DFT results

## As4Ba2In2Sr (#2), neutral vacant As site (3-fold site), 36-atom cell, from the pure elements
HSE06 hybrid DFT results
remark: doubtful: it includes the strain energy of another functional's geometry
energy of formation: 2.23 eV

## ordered Hf0.5Zr0.5PdCuIn (#115)
DFT (PBEsol) results
mean density of states in a window of roughly ±0.4 eV centred on EF: 0.414 states/eV per atom
formation energy referenced to the F-43m phases of ZrPdCuIn and HfPdCuIn: -0.988 meV per atom

## ordered Mg0.25Cd0.25Zn0.5Se (#156), Al substitutional on Zn (site 1 of 2), 1 in 8
TASK results
computed largest gap near EF: 2.364 eV
computed highest occupied to lowest unoccupied eigenvalue gap: 0.000 eV

## SnMoSe4, Br substituting for Se (next to 2 Mo and 1 Sn) in a sheet, 1 in 24
SCAN+rVV10 results
remark: doubtful: it includes the strain energy of another functional's geometry
ΔE_sub: -0.67 eV

## InPtSr, slab cut parallel to the (001) plane, about 14 Å thick (on the ordered crystal's own axes)
HISS results
work function: 3.61 eV

## BaIn5Y4(101) surface (#123), 11.1 Å film
r2SCAN meta-GGA results
surface energy: 1.05 J/m^2

## Na4CoO4 (P-1), Cl substituting for O (site 4 of 4), 1 in 16
r2SCAN meta-GGA results
remark: not the ground state
net μ_spin per cell: 19 μB
largest single-site spin moment (m_max): 3.064 μB

## Pt2S4Se2Sn (#156), Sb substitutional on Sn, 1 in 4
optB86b-vdW results
remark: doubtful: it includes the strain energy of another functional's geometry
ΔE_sub: 0.87 eV

## C2SiTi (#115), neutral antisite Ti on the Si sublattice, 32-atom cell, from the pure elements
HSE06 hybrid DFT results
remark: doubtful: it includes the strain energy of another functional's geometry
energy of formation: 0.19 eV

## F4NbOTl(100) surface (#5), 13.9 Å film
HSE06 hybrid DFT results
computed Eg^dir: 5.104 eV

## Pb3CdSn2Te6 (Pm), neutral Sn vacancy (site 1 of 2), 24-atom cell, from the pure elements
PET-MAD-S 1.6 (machine-learned potential) results
energy of formation: 0.65 eV

## AgBr6Cs2Cu (#139), Ba substitutional on Cs, 12.5% Ba
HSE06 hybrid DFT results
net μ_spin per cell: 1 μB
largest single-site spin moment (m_max): 0.111 μB

## LaO6SbZr(11-20) surface (#149), 5.4 Å film
r2SCAN+D3(BJ)-ATM results
CBM depth below vacuum: 3.64 eV

## AgCo6Cu7 (#38)
DFT (PBEsol) results
mean density of states in a window of roughly ±0.4 eV centred on EF: 0.810 states/eV per atom
spin polarization near the Fermi level: -54.58 %
largest single-site spin moment (m_max): 1.636 μB

## Ba2BiNiO6 (#139)
vdW-DF-C09 results
remark: doubtful
mean density of states in a window of roughly ±0.4 eV centred on EF: 0.787 states/eV per atom

## Nb11Ta(001) surface (#71), 9.8 Å film
vdW-DF2 results
mean density of states in a window of roughly ±0.2 eV centred on EF: 1.052 states/eV per atom